DFT results

monoclinic InGaZnO₄ (#10), Hg_Ga center, Ga and Zn ordered in rows, charge 0, spin 1/2, about Cs symmetry, nucleus: Zn with 5 O at 1.98 to 2.18 Å, 2.07 Å from the atom with the most spin, mean of 2 alike | hybrid DFT (HSE06) (remark: the isotropic part lacks core polarization) | principal component of A(⁶⁷Zn) with the smallest absolute value: -6.55 MHz | intermediate-magnitude principal value of the ⁶⁷Zn hyperfine tensor: -7.47 MHz | largest-magnitude principal value of the ⁶⁷Zn hyperfine tensor: -7.61 MHz
wurtzite ZnO (P63mc), As on O's site, charge 0, spin 1/2, about Cs symmetry, nucleus: Zn with 3 O at 1.95 to 1.97 Å and 1 As at 2.33 Å, 2.33 Å from the atom with the most spin, mean of 2 alike | hybrid DFT (HSE06) (remark: the isotropic part lacks core polarization) | principal component of A(⁶⁷Zn) with the smallest absolute value: 8.32 MHz | intermediate-magnitude principal value of the ⁶⁷Zn hyperfine tensor: 9.13 MHz | largest-magnitude principal value of the ⁶⁷Zn hyperfine tensor: 22.8 MHz